BeCdSi2P4 (I-4)
functional: r²SCAN
lowest optical phonon at the zone centre (negative if imaginary): 108.6 cm⁻¹
mean lattice thermal conductivity at 300 K: 20.09 W/(m K)
lattice thermal conductivity across the c axis at 300 K: 20.28 W/(m K)
lattice thermal conductivity along the c axis at 300 K: 19.70 W/(m K)
mean lattice thermal conductivity at 300 K with a single isotope of each element: 21.07 W/(m K)

tetragonal Cr-Mn-Sn compound Cr3MnSn2 (P4mm)
functional: MACE-MPA-0 (machine-learned potential)
lowest optical phonon at the zone centre (negative if imaginary): 80.98 cm⁻¹

tetragonal LaNaOSe (P4/nmm), lattice fixed to that of LaAgOSe
functional: GGA-PBEsol
lowest optical phonon at the zone centre (negative if imaginary): 80.63 cm⁻¹
mean electronic relative permittivity: 5.669
long-wavelength refractive index (mean over directions): 2.381
birefringence (extraordinary less ordinary index): -0.118

trigonal ordered Cs0.5Na0.5AgSe (P-3m1)
functional: PET-MAD-S 1.6 (machine-learned potential)
lowest optical phonon at the zone centre (negative if imaginary): 45.12 cm⁻¹

trigonal AlSCl (P3m1), +1.5% [1-100] uniaxial strain
functional: PET-OMAD-S+D3(BJ) (machine-learned potential)
lowest optical phonon at the zone centre (negative if imaginary): 66.43 cm⁻¹

rhombohedral ordered Sc0.2In0.6Ga0.2N (R3m), biaxially strained by -2.25% in the (0001) plane, cell otherwise fixed
functional: GGA-PBEsol
lowest optical phonon at the zone centre (negative if imaginary): 45.73 cm⁻¹

rhombohedral NaBiSe2 (sodium bismuth selenide) (R-3m)
functional: PET-OMat-S (machine-learned potential)
lowest optical phonon at the zone centre (negative if imaginary): 69.31 cm⁻¹

trigonal Ga2AlPAs2 (P3m1)
functional: GGA-PBEsol
lowest optical phonon at the zone centre (negative if imaginary): 55.81 cm⁻¹